DFT results

Calculations on a neutral native Mg interstitial (Mg_i) in Mg2CdHgTe4 (magnesium cadmium mercury telluride) [I-4, tetragonal] (supercell size: 32 atoms, reference: pure elements) with PET-OMat-S (machine-learned potential) yield an energy of formation of -0.4 eV. Calculations on a neutral Si vacancy (site 3 of 5) in GeSi11 [C222] (24-atom cell, Ge-rich) with PET-OMAD-S (machine-learned potential) yield an energy of formation of 3.3 eV. Calculations on the neutral Sb vacancy (VSb) (site 2 of 3) in Al2 As1 In2 Sb3 [Pm, monoclinic] (supercell size: 32 atoms, reference: pure elements) with HSE06 (remark: doubtful: it includes the strain energy of another functional's geometry) yield an energy of formation of 2.6 eV. With PBEsol, we obtain for a neutral Mg-on-Zn antisite defect (MgZn) (site 2 of 4) in intermetallic Mg3ScZn8 [P3m1, trigonal] (supercell size: 36 atoms, reference: pure elements) an energy of formation of 0.7 eV. Calculations on the neutral As vacancy (VAs) in As2 Sc7 Te2 [Imm2, orthorhombic] (supercell size: 33 atoms, reference: pure elements) with r²SCAN yield an energy of formation of 4.3 eV. With PET-OMAD-S (machine-learned potential), we obtain for the neutral Ca vacancy (VCa) in intermetallic Ba2CaAu [P4/mmm, tetragonal] (supercell size: 32 atoms, reference: pure elements) an energy of formation of 0.6 eV. With PBEsol, we obtain for the neutral Ba vacancy (VBa) (site 1 of 2) in Ba3Sc2NbO9 (barium scandium niobium oxide) [P-3m1, trigonal] (supercell size: 30 atoms, reference: pure elements) an energy of formation of 9.3 eV. With PBEsol, we obtain for a neutral Al-on-In antisite in La6In2Al [P31m] (27-atom cell, from the pure elements) an energy of formation of 0.4 eV. Calculations on a neutral Te vacancy (site 2 of 2) in Sc6Si2Te3Se [P-1] (36-atom cell, from the pure elements) with PET-OMat-S (machine-learned potential) yield an energy of formation of 3.3 eV. With PBEsol, we obtain for a neutral Ag-on-K antisite defect (AgK) in CsKAgSb (cesium potassium silver antimonide) [P21/m, monoclinic] (supercell size: 32 atoms, reference: pure elements) an energy of formation of 1.4 eV. Calculations on the neutral O vacancy (VO) (site 2 of 4) in CuInW2O8 (copper indium tungsten oxide) [P2, monoclinic] (supercell size: 24 atoms, reference: pure elements) with LDA (remark: doubtful: it includes the strain energy of another functional's geometry) yield an energy of formation of 5.3 eV. Calculations on a neutral In-on-Pd antisite defect (InPd) in PtPd4InGe (platinum palladium indium germanide) [P4/mmm, tetragonal] (supercell size: 28 atoms, reference: pure elements) with r²SCAN yield an energy of formation of 0.2 eV. Calculations on a neutral Cu-on-Bi antisite defect (CuBi) in intermetallic Pd9CuBi2 [P4/mmm, tetragonal] (supercell size: 24 atoms, reference: pure elements) with r2SCAN+SOC (remark: doubtful: it includes the strain energy of another functional's geometry) yield an energy of formation of 1.0 eV. With r2SCAN+D3(BJ)-ATM+SOC, we obtain for the neutral Ga vacancy (VGa) (site 5 of 6) in Ga3 In1 Se3 Te1 [P1, triclinic] (supercell size: 32 atoms, reference: pure elements) (remark: doubtful: it includes the strain energy of another functional's geometry) an energy of formation of 2.4 eV. With r2SCAN+D4, we obtain for a neutral Bi interstitial in Cs2NaBiCl6 [Fm-3m] (30-atom cell, from the pure elements) an energy of formation of 4.0 eV. With r²SCAN, we obtain for the neutral K vacancy (VK) in K2LaRuO6 (potassium lanthanum ruthenium oxide) [Fm-3m, cubic] (supercell size: 30 atoms, reference: pure elements) an energy of formation of 4.1 eV.